{"compound": "La2MnIr2", "space_group": "C2/m", "method": "PET-OMat-S (machine-learned potential)", "incompressibility [GPa]": 91}
{"compound": "ordered Hf0.2Ti0.8C", "space_group": "R-3m", "method": "PET-OMat-S (machine-learned potential)", "incompressibility [GPa]": 241}
{"compound": "Ta2W3TiC6", "space_group": "P4mm", "method": "PET-OMat-S (machine-learned potential)", "incompressibility [GPa]": 322}
{"compound": "Ca2BiI", "space_group": "R-3m", "system": "on the lattice of Sr2BiI", "method": "DFT (LDA)", "incompressibility [GPa]": 17}
{"compound": "TaMoO5", "space_group": "P4/nmm", "method": "MACE-MPA-0 (machine-learned potential)", "incompressibility [GPa]": 93}
{"compound": "Cr2TaNbC4", "space_group": "P2/m", "method": "DFT-PBEsol", "incompressibility [GPa]": 290}
{"compound": "BaCo2Ga2", "space_group": "I4/mmm", "method": "PET-OMat-S (machine-learned potential)", "incompressibility [GPa]": 45}
{"compound": "TaAu6Ni", "space_group": "P4/mmm", "method": "PET-OMat-S (machine-learned potential)", "incompressibility [GPa]": 148}
{"compound": "Ac2CrAlO6", "space_group": "P4/mmm", "method": "CHGNet 0.3.0 (machine-learned potential)", "remark": "not the ground state", "incompressibility [GPa]": 177}
{"compound": "HfFe4Ag", "space_group": "F-43m", "method": "DFT-PBEsol", "incompressibility [GPa]": 172}
{"compound": "HfMnIrRh", "space_group": "F-43m", "method": "PET-OMat-S (machine-learned potential)", "incompressibility [GPa]": 179}
{"compound": "Cs5AuAs2", "space_group": "R-3m", "method": "DFT-PBEsol", "incompressibility [GPa]": 17}
{"compound": "Sr2CuSb", "space_group": "Fm-3m", "system": "fixed Sr2AuSb cell", "method": "WC", "incompressibility [GPa]": 36}
{"compound": "YGa3N4", "space_group": "Pmm2", "method": "GFN1-xTB (tight binding)", "incompressibility [GPa]": 89}
{"compound": "Y3TiO", "space_group": "Pm-3m", "system": "fixed Y3ZrO cell", "method": "DFT-r2SCAN", "incompressibility [GPa]": 71}
{"compound": "TaTiRu3Co3", "space_group": "P-4m2", "method": "SevenNet-0 (machine-learned potential)", "incompressibility [GPa]": 217}